First-principles data

MgLi2SiS4 in I-42m, on the lattice of MgLi2SiSe4 / DFT (PBEsol) / median of the energy distribution of optical transitions 6.614 eV
Hf2ZrNiSi4 in Pmm2 / DFT-LDA / density of states within about 0.2 eV of the Fermi energy 0.378 states/eV per atom
VTe in Cmcm, +1% biaxial strain in the (001) plane / DFT (PBEsol) / largest on-site spin moment 1.808 μB / total energy per atom referenced to zero strain 1.179 meV per atom / half-trace of the in-plane stress tensor (compression negative) 0.965 GPa
Li2CdSiSe4 in I-42m / SevenNet-0 (machine-learned potential) / G_VRH 12.26 GPa / E_Hill 32.43 GPa / elastic constant C11 45.92 GPa / elastic constant C12 29.04 GPa / elastic constant C13 23.37 GPa / elastic constant C33 35.25 GPa
tetragonal MnCoPt6 in No. 99 / DFT (PBEsol) / formation energy -0.17 eV/atom
tetragonal Ni2AuZn in No. 123 / hybrid DFT (HSE06) (remark: doubtful: the cell isn't fully relaxed) / calculated band-gap energy 0.00 eV
tetragonal V3Ta5 in No. 123 / DFT (r2SCAN) (remark: doubtful: two programs disagree under PBEsol) / R at 589 nm 44.81 % / refractive index at a wavelength of 589 nm 2.880 / Im(ñ) at 589 nm 2.412
trigonal V3WSi2C6 in No. 156 / hybrid DFT (HSE06) / density of states within about 0.4 eV of the Fermi energy 0.303 states/eV per atom
tetragonal CuCdHgGaS4 in No. 82 / WC (remark: doubtful: it includes the strain energy of another functional's geometry) / formation energy -0.49 eV/atom
orthorhombic Nb4Au in No. 69 / PET-OMAD-S (machine-learned potential) / formation energy -0.06 eV/atom
trigonal W3S4Se2 in No. 156 / DFT-LDA (remark: doubtful: it includes the strain energy of another functional's geometry) / formation energy -0.87 eV/atom
monoclinic SBr3 in No. 8 / rev-vdW-DF2 (remark: without LO-TO splitting) / highest-frequency Γ mode without LO–TO splitting 335 cm-1
tetragonal Mn4Co2GaSi in No. 115 / DFT (PBEsol) (remark: doubtful) / atomic volume 11.0 Å³ per atom
monoclinic lutetium lithium fluoride in No. 13 / DFT (r2SCAN) (remark: doubtful: it includes the strain energy of another functional's geometry) / formation energy -3.97 eV/atom
tetragonal FeAlO4 in No. 109 / hybrid DFT (HSE06) / largest on-site spin moment 2.546 μB
monoclinic In2Ga2BAs5 in No. 8 / hybrid DFT (HSE06) / atomic volume 22.7 Å³ per atom
tetragonal CaAl2Te4 in No. 111 / mBEEF (remark: doubtful) / directionally averaged hole effective mass (harmonic mean) 0.964 m₀
rhombohedral Mn3Sn2S2 in No. 166 / GAM / magnetic moment per atom 0.98 μB/atom
MgCdSe2 in P-4m2 / DFT (PBEsol) / K0 50 GPa
ordered GeS1.5Se0.5, 2D sheet / DFT (r2SCAN) / EA 5.74 eV
ScOs2 in Fd-3m / hybrid DFT (HSE06) / density of states within about 0.2 eV of the Fermi energy 0.726 states/eV per atom / G_VRH 25.29 GPa / E_Hill 73.47 GPa / elastic constant C11 258.1 GPa / elastic constant C12 257.5 GPa / elastic constant C44 82.91 GPa
1T-stannic selenide, (10-10) in-plane biaxial strain of -0.75% / LDA (VWN) / calculated band-gap energy 0.52 eV [expt.: unstrained SnSe2 (CdI2 type, P-3m1): band gap 0.97 eV (single crystal, 300 K, indirect, forbidden transitions, optical absorption edge)]
orthorhombic Cs2SnF2Br2Cl2 in No. 69, cell parameters taken from Cs2GeF2Br2Cl2 / hybrid DFT (HSE06) / calculated band-gap energy 4.18 eV
trigonal NbIrCuAl5 in No. 156 / PET-OMat-S (machine-learned potential) / G_VRH 48.97 GPa / E_Hill 129.9 GPa / elastic constant C11 191.2 GPa / elastic constant C12 92.25 GPa / elastic constant C13 96.45 GPa / elastic constant C33 171.0 GPa